- Si at the W Σ3 (111) symmetric tilt GB with [1-10] tilt axis (bcc), solute in its most stable interstitial site, area per solute 0.70 nm²: r2SCAN (remark: this method missed its lab check) segregation energy relative to a substitutional site in bulk W (negative = favorable segregation) -1.65 eV